A-La2O3, yttrium replacing lanthanum complexed with a hydrogen interstitial, charge +1, C1 symmetry, local vibrational mode: the highest of 3, mainly a stretch of O-H
functional: r²SCAN
fraction of the mode's kinetic energy localized on the defect's H atom: 0.94
squared amplitude of the normalised mass-weighted eigenvector on one O atom at a distance of 0.98 Å from the defect H: 0.06
angle between the c axis and the displacement of the defect H atom: 36 °

the reaction C2H5* → C2H4* + H* on Al/Cu-terminated η2-CuAl(001) (axes b < c < a)
functional: optB88-vdW//rev-vdW-DF2
remark: the same calculation in rev-vdW-DF2 missed its lab check
transition-state energy relative to the adsorbed reactant: 1.36 eV

gallium-doped ZrO2 in the polar Pca2_1 phase, Ga on 6.25% of cation sites with compensating V_O on 1.56% of O sites, clamped to the polar phase's (111) plane at 0% biaxial strain, in its own lowest orientation, one quasi-random Zr30Ga2O63 cell
functional: r²SCAN+rVV10
volume/cation: 33.70 Å3
half the trace of the in-plane stress tensor (tensile positive): -0.3 GPa

2H-MoSe2 in #194, iron interstitial
functional: HSE06
remark: a lower state may be missing; a charge may not be stable; this method missed its lab check
lowest stable defect charge state: -1 e

amorphous In-Ga-Zn oxide (In:Ga:Zn = 1:1:2), O atom (bonded to 1 Ga and 2 Zn; 2.91 Å from the defect) at an O vacancy holding one H (charge +1; as H on metal; the missing O was bonded to 2 Ga and 1 Zn; nearest metals Ga at 1.8 Å, Zn at 2.2 Å, Ga at 2.9 Å, Zn at 3.1 Å and Zn at 3.2 Å)
functional: HSE06 on r²SCAN geometries
remark: such values missed their lab check; a learned potential made the glass; includes a lasting rearrangement of the glass; the sign means little, as η is near 1
¹⁷O quadrupolar coupling constant C_Q: 5.37 MHz

TiO2 glass, one N2 molecule, at one cell's lowest site, centred 2.51 Å from the nearest atom of the undisturbed glass, closest contact N to O 2.66 Å
functional: r²SCAN on r²SCAN+rVV10 geometries
remark: not checked against measurements; a learned potential made the glass
incorporation energy relative to the isolated gas species (negative if bound): 0.68 eV

amorphous In-Ga mixed oxide with a molar In-to-Ga ratio of 3:1, O atom (bonded to 3 In; to 4 In without the defect; 2.00 Å from the defect) at an O vacancy with one H 3.2 Å away (charge -1; as H on metal; the missing O was bonded to 4 In; the metals nearest to the vacant site are In at 1.8 Å, In at 1.8 Å, In at 2.4 Å, In at 3.8 Å and In at 3.8 Å)
functional: HSE06 on r²SCAN geometries
remark: such values missed their lab check; a learned potential made the glass; metals trap two of the electrons, and in HSE06 such forms are almost never as stable as charge +1
¹⁷O quadrupolar coupling constant C_Q: 6.09 MHz

adsorbed MoF5 on Mo(110) with preadsorbed O at 10.7 atoms/nm², 1.12 nm² cell
functional: optB88-vdW//rev-vdW-DF2
remark: the same calculation in rev-vdW-DF2 missed its lab check on clean surfaces; the layer rearranges into a higher form than its reference, and a lower one may exist; an adsorbed state may be short-lived; it may split as it lands; the layer has a lower arrangement that the search missed
E_ads (negative if bound): -1.95 eV
ΔΔE_ads vs. clean surface (positive = weaker binding): 2.14 eV

monoclinic HfO2 in #14, barium replacing hafnium complexed with an oxygen vacancy, charge +1, spin 1/2, on the O site with 3 Hf at a mean 2.08 Å, about C1 symmetry, nucleus: Hf with 7 O at 2.01 to 2.27 Å, 4.07 Å from the atom with the most spin
functional: DD-PBE0 on HSE06 geometries
remark: this charge is never the stable one; the isotropic part lacks core polarization
isotropic hyperfine coupling constant of ¹⁷⁷Hf: 4.17 MHz
¹⁷⁷Hf anisotropic hyperfine parameter b (A∥ = a + 2b): 1.14 MHz

dissociation of adsorbed CH2NCH2 into CH2NCH* and H* on Al-terminated Ni2Al3(10-11)
functional: rev-vdW-DF2
breaking C-H bond distance at the TS: 1.68 Å
imaginary frequency of the transition state (magnitude, rigid slab): 631 1/cm
net Bader charge of the adsorbate at the transition state: -2.18 e
zero-point energy correction to the forward activation energy: -0.14 eV

amorphous InGaZnO4 generated with a cooling rate of 3 K/ps, O atom (bonded to 2 In, 1 Ga and 1 Zn; 3.03 Å from the defect) at interstitial H (charge +1; as a hydroxyl; nearest metals Zn at 2.3 Å, Zn at 2.4 Å, Zn at 2.5 Å, Ga at 2.6 Å and In at 2.9 Å)
functional: HSE06 on r²SCAN geometries
remark: such values missed their lab check; a learned potential made the glass; includes a lasting rearrangement of the glass
¹⁷O quadrupolar coupling constant C_Q: 3.34 MHz

a-InGaZnO (In:Ga:Zn = 1:2:1), Zn atom (bonded to 4 O at 1.92 to 1.99 Å), defect-free, quenched sample 5
functional: HSE06 on r²SCAN geometries
remark: such values missed their lab check; a learned potential made the glass
⁶⁷Zn C_Q: 17.4 MHz

reaction Al(C2H5)2(EtCp)* → Al(C2H5)(EtCp)* + C2H5* on Al-terminated RuAl(100)
functional: harmonic transition-state theory on RPBE//rev-vdW-DF2
remark: an adsorbate's ring lies on the surface, and has nearly left its metal
200 °C forward rate constant, log10(k/s⁻¹): 8.6
300 °C forward rate constant, log10(k/s⁻¹): 9.5
400 °C forward rate constant, log10(k/s⁻¹): 10.1

a-InGaZnO (In:Ga:Zn = 2:3:1), Ga atom (bonded to 4 O; 3.33 Å from the defect) at interstitial H (charge -1; as a hydroxyl; nearest metals Ga at 2.4 Å, Zn at 2.6 Å, In at 2.8 Å, Ga at 3.0 Å and Ga at 3.1 Å)
functional: LAK on r²SCAN geometries
remark: such values missed their lab check; a learned potential made the glass; metals trap two of the electrons, and in HSE06 such forms are almost never as stable as charge +1; includes a lasting rearrangement of the glass
C_Q (e²qQ/h) of ⁷¹Ga: 23.0 MHz

GaN(0001) with an overlayer of Al2O3, Al atom (bonded to 4 O at 1.76 to 1.80 Å; 2.5 Å from the defect's centre; 1.6 Å into the amorphous Al2O3 from the interface at the N face (000-1) of GaN) at an N vacancy (charge +1; 0.9 Å into the GaN from the interface at the N face (000-1) of GaN) in a stack
functional: HSE06
remark: one small model of the interface; the glass has partly ordered
Al IAO charge (ground state): 1.34 e

Na2Si2O5 glass, one H2 molecule, at one cell's bottleneck, in a ring of 2 Na, 4 Si and 6 O atoms, centred 2.25 Å from the nearest atom of the undisturbed glass, closest contact H to O 2.10 Å
functional: rev-vdW-DF2 on r²SCAN+rVV10 geometries
remark: not checked against measurements; a learned potential made the glass; one of the path's saddles is unconfirmed, so the barrier may be too low
permeation barrier (highest point on the lowest-barrier path through the glass, relative to the free gas): 0.53 eV
migration barrier from the lowest-energy site to the highest saddle point on the most favorable path through the glass: 0.68 eV

defect complex of an oxygen vacancy and an added fluorine atom near the a-Al2O3/a-InGaZn4O7 heterointerface, 0.2 Å into the amorphous InGaZn4O7 from interface 2
functional: HSE06
remark: one site in one model; a lower structure may be missing; includes a wider rearrangement of the stack; not checked against measurements
binding energy (positive if bound) relative to interstitial F 7.0 Å into the amorphous InGaZn4O7, Fermi level at the VBM of amorphous InGaZn4O7: 1.89 eV

indium and yttrium co-doped zinc blende AlN, 16.7 at.% In and 16.7 at.% Y on the cation sublattice, stress-free, one quasi-random Al32In8Y8N48 cell
functional: r²SCAN+rVV10
remark: not checked against measurements
energy above the wurtzite phase: 48.6 meV per formula unit

P vacancy point defect near the junction of InP(001) and In0.5Ga0.5As lattice-coherent with it in the plane, 5.2 Å into the InP from interface 1, at a site bonded to 4 In
functional: HSE06
remark: one site in one model; this method missed its lab check
isotropic hyperfine coupling constant A_iso of the 115In nucleus with the most spin density, charge state 0: 3291.8 MHz

amorphous Ga-Zn mixed oxide with a molar Ga-to-Zn ratio of 1:5, O atom (neighbours Zn at 1.94 Å (which has 4 O), Zn at 1.97 Å (5 O), Zn at 1.99 Å (4 O), Zn at 2.06 Å (4 O)), defect-free, quenched sample 6
functional: r²SCAN
remark: not checked against measurements; a learned potential made the glass
initial-state O 1s binding energy relative to the average for oxygen in the defect-free film: 0.06 eV

Ti5Si3 in #193, beryllium replacing silicon
functional: RPBE on r²SCAN geometries
remark: not checked against measurements
defect formation energy of dissolved Be, chemical potentials fixed by bulk Be and bulk Si: 1.84 eV

amorphous In-Zn mixed oxide with a molar In-to-Zn ratio of 1:2, O atom (bonded to 1 In and 3 Zn; 2.58 Å from the defect) at an O vacancy (charge 0; the missing O was bonded to 4 Zn; nearest metals Zn at 1.4 Å, Zn at 1.6 Å, Zn at 1.7 Å, Zn at 2.3 Å and Zn at 3.1 Å)
functional: LAK on r²SCAN geometries
remark: such values missed their lab check; a learned potential made the glass
¹⁷O quadrupolar coupling constant C_Q: -3.74 MHz

amorphous Ga-Zn mixed oxide with a molar Ga-to-Zn ratio of 2:1, O atom (bonded to 3 Ga; 2.99 Å from the defect) at an O vacancy (charge 0; the missing O was bonded to 2 Ga and 1 Zn; nearest metals Ga at 1.5 Å, Ga at 1.6 Å, Zn at 2.4 Å, Zn at 3.1 Å and Ga at 3.2 Å)
functional: HSE06 on r²SCAN geometries
remark: such values missed their lab check; a learned potential made the glass
¹⁷O quadrupolar coupling constant C_Q: 4.70 MHz

m-ZrO2, chlorine replacing oxygen complexed with germanium replacing zirconium, charge 0, spin 1/2, on the O site with 3 Zr at a mean 2.09 Å, about C1 symmetry, nucleus: O with 1 Ge at 1.82 Å and 2 Zr at 2.06 to 2.17 Å, 1.82 Å from the atom with the most spin
functional: HSE06
remark: this charge is never the stable one
Fermi contact hyperfine coupling a_iso of ¹⁷O: -33.0 MHz
anisotropic part b of the ¹⁷O hyperfine interaction (A∥ = a_iso + 2b): -8.54 MHz
nuclear quadrupole coupling constant of ¹⁷O: -4.05 MHz
η: 0.30
N↑ − N↓ in the atom's Voronoi cell: 0.050 electrons
local s-channel spin population (PAW-sphere projection): 0.004 electrons

bare zinc-blende ZnS(110), surface Zn atom (bonded to 3 S, and to Br of the adsorbate; 0.1 Å below the adsorbate-free surface's top heavy atom) beside reacted HBr (split into Br (on Zn) and H (on S)), coverage 0.82 per nm²
functional: PBEsol ΔSCF on r²SCAN+rVV10 geometries
remark: its lab check passed, but had no case like this; its calibration, in a metal, may not carry over; other products may be lower
Zn 2p3/2 BE (vs. E_vac of the adsorbate-free surface, one-point calibration to experiment): 1026.77 eV

ferroelectric Pca2_1 Hf0.5Zr0.5O2(001) film sandwiched between W(110) electrodes under short-circuit conditions, 8 cation planes thick, ordered alloy, bcc W strained to fit the film, abrupt single-domain model, polarization counted from cubic fluorite, with 1/2 O removed and 1/2 N added for each outermost cation at its top interface, polarized away from the top interface
functional: RPBE on r²SCAN+rVV10 geometries
remark: not checked against measurements
out-of-plane internal field E_int in the film (positive if parallel to the polarization): 2.4 MV/cm

thermal ALD of W on W(110) using WO2Cl2 and HCHO, doses: 10 Pa for 2 s then 100 Pa for 10 s, with 5 s purges
functional: a mean-field microkinetic model on RPBE//rev-vdW-DF2 (worse than guessing on published processes)
remark: this model missed its lab check; saturation is unsure, as dense layers rebuild the surface; no growth of W; that may be false, as this functional puts deposition too far uphill
net W atom uptake per ALD cycle at 200 °C: 0.00 atoms/nm²
net W atom uptake per ALD cycle at 300 °C: 0.00 atoms/nm²
net W atom uptake per ALD cycle at 400 °C: 0.00 atoms/nm²

Al3Nb in #139, hydrogen interstitial complexed with a niobium vacancy, D022 structure
functional: LAK + defect scattering theory
remark: not checked against measurements; only the initial slope, as a whole at.% may add far less; may not be converged with the cell's size
orientationally averaged specific residual resistivity (dilute limit): 93.5 μΩ cm per at.%

aqueous-phase Ti–N bond scission by F⁻ in the model cluster Ti(OH)3-NHTi(OH)3 for the oxidised surface of titanium nitride, 3 further explicit waters, etchant at 1 mol/L, a path on which the metal first binds the new group
functional: LC-ωPBE-D3(BJ)/SMD//B3LYP-D4
remark: this method missed its lab check; the metal has fewer neighbors than in many solids, so may react far more easily than its film; the metal may hold too few waters; ωB97M-V's barriers on metals are below measured ones; forms with a further bridge, which can be much lower, were left out
effective activation Gibbs energy at 25 °C (maximum rise above the lowest preceding minimum, reactants included): 31.1 kJ mol⁻¹
log₁₀(k_TST/s⁻¹) per bond (25 °C, [etchant] = 1 M): 7.3

amorphous In-Ga-Zn oxide (In:Ga:Zn = 2:1:1), Ga atom (bonded to 5 O and 1 H; to 5 O without the defect; 1.89 Å from the defect) at interstitial H (charge -1; as H on metal; nearest metals In at 1.8 Å, Ga at 1.9 Å, Ga at 2.7 Å, Ga at 3.2 Å and In at 3.2 Å)
functional: HSE06 on r²SCAN geometries
remark: such values missed their lab check; a learned potential made the glass; the structure isn't a minimum in HSE06; usually not the lowest form at this charge; includes a lasting rearrangement of the glass
C_Q (e²qQ/h) of ⁷¹Ga: 6.8 MHz

aqueous-phase [Pd(C3H4N2)2(H2O)2]2+, square planar, singlet, ligand bound by 2 ring N, protonated at ring N ×2; ligand, in any protonation state: imidazole
functional: ωB97M-V/SMD//B3LYP-D4 with no outer waters
Wiberg bond order of the Pd–N(ring) bond: 0.47
lowest Pd–OH2 Wiberg bond index: 0.24
maximum palladium–water bond order (Wiberg): 0.25

GeS2 glass, one HF molecule, at one cell's lowest site, centred 3.04 Å from the nearest atom of the undisturbed glass, closest contacts H to S 2.14 Å and F to S 3.04 Å
functional: rev-vdW-DF2 on r²SCAN+rVV10 geometries
remark: not checked against measurements; a learned potential made the glass
incorporation energy relative to the isolated gas species (negative if bound): -0.43 eV